DFT results

Calculations on the Ta-Cu-Al compound Ta3CuAl2 in Pm with HSE yield a near-Fermi-level density of states (DOS, window half-width ≈ 0.2 eV) of 0.430 states/eV per atom. With mBEEF, we obtain for MgNi2Al in P4/mmm (+0.75% uniaxial strain along [110]) a near-Fermi-level density of states (DOS, window half-width ≈ 0.2 eV) of 0.522 states/eV per atom, a mean magnitude of the group velocity on the Fermi surface of 5.012 10⁵ m/s, a total energy per atom referenced to zero strain of 0.420 meV atom⁻¹ and a σ (uniaxial, tension positive) of 1.619 GPa. Calculations on the Sr-Mg compound SrMg5 in P6/mmm with r²SCAN yield a near-Fermi-level density of states (DOS, window half-width ≈ 0.2 eV) of 0.463 states/eV per atom, a Drude plasma energy ħω_p averaged over directions of 5.130 eV, a basal-plane Drude plasma energy ħω_p of 5.009 eV, an intraband plasma energy for polarisation parallel to the c axis of 5.363 eV, a direction-averaged resistivity scaling figure of merit (ρ0λ) of 14.33 10⁻¹⁶ Ω m² and a basal-plane ρλ of 14.95 10⁻¹⁶ Ω m². With GGA-PBEsol, we obtain for cubic barium lead oxide a near-Fermi-level density of states (DOS, window half-width ≈ 0.2 eV) of 0.445 states/eV per atom. Calculations on Ag2Zn3 in R-3m with vdW-DF-C09 yield a near-Fermi-level density of states (DOS, window half-width ≈ 0.2 eV) of 0.206 states/eV per atom. Calculations on the Cu-Co compound Cu2Co in P-3m1 with DFT-LDA yield a near-Fermi-level density of states (DOS, window half-width ≈ 0.2 eV) of 1.079 states/eV per atom, a DOS spin polarization near EF of -68.84 % and a largest on-site spin moment of 1.212 μ_B. Calculations on the Ta-Mo-Ir compound Ta2MoIr in Fm-3m (on the lattice of Ta2NbIr) with r²SCAN+SOC yield a near-Fermi-level density of states (DOS, window half-width ≈ 0.2 eV) of 0.670 states/eV per atom and a mean magnitude of the group velocity on the Fermi surface of 3.906 10⁵ m/s. Calculations on the Mg-Nb-Ni compound MgNb2Ni3 in P4/mmm (+1.6% biaxial strain in the (001) plane, other dimensions held) with MGGAC yield a near-Fermi-level density of states (DOS, window half-width ≈ 0.2 eV) of 0.746 states/eV per atom.